DFT results

Q: What does r²SCAN+D3(BJ) give for tetragonal Au4Si (I-42m) (-1.5% [110] uniaxial strain)?
A: The volume is 17.6 Å3/atom.